DFT results

When orthorhombic FH7Mg4 (No. 38) (uniaxial [010] strain of -1.5%) is calculated with DFT (PBEsol), the minimum optical phonon frequency ω_min at the Γ point (imaginary modes negative) is 121.3 cm⁻¹, the mean high-frequency relative permittivity is 3.663 and the static refractive index n(0) averaged over directions is 1.914.
We ran PW91 on Ni2SeO (P4/mmm) (remark: doubtful) and found that its minimum optical phonon frequency ω_min at the Γ point (imaginary modes negative) is -189.9 cm⁻¹.
We ran SevenNet-0+D3(BJ) (machine-learned potential) on CdZn2SnSe2Te2 (Cmm2) (remark: doubtful: it relaxed to a cell whose proportions differ from the given one's by over 8%) and found that its minimum optical phonon frequency ω_min at the Γ point (imaginary modes negative) is 25.45 cm⁻¹.
We ran MACE-MPA-0 (machine-learned potential) on orthorhombic Ge2HfO6Zr (No. 25) and found that its minimum optical phonon frequency ω_min at the Γ point (imaginary modes negative) is -216.4 cm⁻¹.
We ran PBE+D3(BJ) on Sb2Te3 (R-3m) (at 3 GPa) and found that its minimum optical phonon frequency ω_min at the Γ point (imaginary modes negative) is 59.45 cm⁻¹.
When trigonal Co5Ni2Pt3 (No. 156) is calculated with PET-OMat-S (machine-learned potential), the minimum optical phonon frequency ω_min at the Γ point (imaginary modes negative) is 15.91 cm⁻¹.
We ran MACE-MPA-0 (machine-learned potential) on monoclinic Co2IrNiSi4 (No. 6) (remark: doubtful: it relaxed to a cell whose proportions differ from the given one's by over 8%) and found that its minimum optical phonon frequency ω_min at the Γ point (imaginary modes negative) is 113.7 cm⁻¹.
We ran DFT-LDA on tetragonal CuPbS2 (No. 123) and found that its minimum optical phonon frequency ω_min at the Γ point (imaginary modes negative) is -122.4 cm⁻¹.
We ran MACE-MPA-0 (machine-learned potential) on orthorhombic Br3Cl3OsTl2 (No. 42) and found that its minimum optical phonon frequency ω_min at the Γ point (imaginary modes negative) is -25.65 cm⁻¹.
When rhombohedral Cd2ClSb (No. 166) is calculated with PET-OMAD-S (machine-learned potential), the minimum optical phonon frequency ω_min at the Γ point (imaginary modes negative) is -39.34 cm⁻¹.
We ran PET-MAD-S 1.6 (machine-learned potential) on tetragonal Ga2GeTe4 (No. 119) and found that its minimum optical phonon frequency ω_min at the Γ point (imaginary modes negative) is -106.2 cm⁻¹.
We ran r2SCAN+D4 on trigonal As2CdSrZn (No. 156) ((0001) plane strained biaxially by +2%) and found that its minimum optical phonon frequency ω_min at the Γ point (imaginary modes negative) is 62.82 cm⁻¹.
We ran PBE+D3(BJ) on hexagonal gallium(II) sulfide (GaS) (No. 187) and found that its minimum optical phonon frequency ω_min at the Γ point (imaginary modes negative) is 24.13 cm⁻¹.
When CoZrP2 (P4/nmm) (+3% uniaxial strain along [001]) is calculated with DFT (PBE), the minimum optical phonon frequency ω_min at the Γ point (imaginary modes negative) is 94.57 cm⁻¹.
We ran PET-OMat-S (machine-learned potential) on rutile TiO2 (P42/mnm) (+0.75% biaxial strain in the (001) plane) and found that its minimum optical phonon frequency ω_min at the Γ point (imaginary modes negative) is -129.1 cm⁻¹.
We ran PET-OMat-S (machine-learned potential) on tetragonal Se2Sn3Te (No. 139) and found that its minimum optical phonon frequency ω_min at the Γ point (imaginary modes negative) is -52.32 cm⁻¹.
When hexagonal AgAsSr (No. 194) (+2.4% axial strain along [1-100] at fixed cross-section) is calculated with MACE-MPA-0 (machine-learned potential), the minimum optical phonon frequency ω_min at the Γ point (imaginary modes negative) is 56.07 cm⁻¹.
When a 2D sheet of GST124 (GeSb2Te4) is calculated with DFT (PBEsol), the minimum optical phonon frequency ω_min at the Γ point (imaginary modes negative) is 35.29 cm⁻¹.
When indium arsenide (InAs) (uniaxial [111] strain of +2%) is calculated with r2SCAN meta-GGA, the minimum optical phonon frequency ω_min at the Γ point (imaginary modes negative) is 203.6 cm⁻¹.
We ran DFT (PBE) on tetragonal CO2Ti2 (No. 119) (uniaxial [100] strain of +3%) and found that its minimum optical phonon frequency ω_min at the Γ point (imaginary modes negative) is 156.8 cm⁻¹.
We ran MACE-MPA-0+D3(BJ) (machine-learned potential) on orthorhombic AlAs8B7 (No. 42) and found that its minimum optical phonon frequency ω_min at the Γ point (imaginary modes negative) is -221.8 cm⁻¹.
When tetragonal ordered Cd0.5Hg0.5Te (No. 115) (at p = 2 GPa) is calculated with DFT (PBEsol), the minimum optical phonon frequency ω_min at the Γ point (imaginary modes negative) is 18.94 cm⁻¹.
We ran DFT (PBE) on cubic zinc sulfide ((001) plane strained biaxially by -2.4%) and found that its minimum optical phonon frequency ω_min at the Γ point (imaginary modes negative) is 269.2 cm⁻¹, its mean high-frequency relative permittivity is 5.927, its static refractive index n(0) averaged over directions is 2.435 and its double refraction (n_e − n_o) is 0.042. Experiment gives unstrained ZnS (wurtzite, P63mc) a size of the birefringence of 0.004 (single crystal, at 1400 nm). Experiment gives unstrained ZnS (zincblende, F-43m) an electronic permittivity of 5.35 and a refractive index of 2.37 (average index).
When LaPd2As2 (I4/mmm) is calculated with DFT-LDA, the minimum optical phonon frequency ω_min at the Γ point (imaginary modes negative) is 35.20 cm⁻¹.